First-principles data

According to HSE06, a substitutionally disordered alloy of (BixSb1−x)2MgO6 (x = 0.25) (space group P42/mnm) has a computed band gap with spin-orbit coupling of 2.28 eV and a computed gap bowing of 2.17 eV.